Q: What does MACE-MPA-0 (machine-learned potential) give for hexagonal Ir$_2$Mg$_3$Sc$_3$ in P$\bar{6}$2m?
A: The elastic constant C44 is 30.32 GPa, the Poisson's ratio (Hill average) is 0.345, the longitudinal speed of sound in a polycrystal is 4.400 km/s, the transverse speed of sound in a polycrystal is 2.139 km/s and the elastic Debye temperature is 264.9 K.

Q: What does DFT (r2SCAN) give for BaAgPO4 in P-421m?
A: The median energy of the optical transitions is 10.73 eV and the energy relative to the I-4 order is 59.41 meV/atom.

In the lab, HgSe (cubic, F-43m) shows a formation enthalpy of -59 kJ/mol.
Q: What does optB88-vdW give for wurtzite HgSe in P63mc?
A: The energy of formation is -0.14 eV/atom.

Q: What does DFT (PBEsol) give for orthorhombic Ag$_2$Al in Immm?
A: The density of states within about 0.4 eV of the Fermi level is 0.245 states/eV per atom.

Q: What does hybrid DFT (HSE06) give for monoclinic Cd$_2$LuO$_2$P$_2$Y in P2/m (on the lattice of YLuZn2P2O2)?
A: The theoretical band gap is 1.38 eV.

Task: estimate the HSE06+BSE result for pyrite-type N$_2$Si (-1.2% uniaxial strain along [001]).
Answer: refractive index at 589 nm with excitons 2.329

Task: estimate the DFT (r2SCAN) result for tetragonal CoPt$_2$ in I4$_1$/amd (spins alternating (110) planes).
Answer: volume 14.2 Å³/atom

Task: estimate the DFT (r2SCAN) result for orthorhombic Au$_3$Zr in Pmmn (-1.5% biaxial strain in the (010) plane).
Answer: volume 18.1 Å³/atom

Q: What does DFT (PBEsol) give for Sc2TaNbN4O2 in Pm?
A: The volume is 11.9 Å³/atom.

Task: estimate the DFT (r2SCAN) result for monoclinic Co$_2$MoNbRu$_2$ in Cm (-1.5% biaxial strain in the (001) plane).
Answer: lattice constant a 5.312 Å, lattice constant b 8.397 Å, lattice constant c 7.206 Å, density 10.70 g/cm³, mean distance to the nearest neighbour 2.559 Å and shortest distance from Nb to its first shell of neighbours 2.561 Å

Q: What does hybrid DFT (HSE06) give for cubic magnesium polonide in F$\bar{4}$3m?
A: The theoretical smallest direct gap is 1.825 eV, the hole mass (harmonic mean over directions) is 0.276 m_e, the shear modulus (Hill average) is 11.32 GPa, the Young's modulus (Hill average) is 30.36 GPa, the elastic constant C11 is 41.22 GPa and the elastic constant C12 is 27.25 GPa.

Q: What does SevenNet-l3i5 (machine-learned potential) give for monoclinic KLiPRb in P2$_1$/m (remark: without LO-TO splitting)?
A: The top optical phonon is 466 cm-1.

Q: What does HSE06+D3(BJ) give for hexagonal CuLa$_4$PdZn$_2$ in P$\bar{6}$m2 (remark: doubtful: it relaxed to a cell whose proportions differ from the given one's by over 8%)?
A: The volume is 23.4 Å³/atom.

Task: estimate the DFT (LDA) result for monoclinic Mo$_2$O$_8$W in C2/m.
Answer: theoretical band gap 0.00 eV

Task: estimate the DFT (r2SCAN) result for MgZnSn2P4O16 in C2/m.
Answer: mean electron mass 0.49 m_e

Q: What does DFT (r2SCAN) give for orthorhombic AgBaBiPdSb in Pma2 (at 4.5 GPa)?
A: The density of states within about 0.4 eV of the Fermi level is 0.367 states/eV per atom.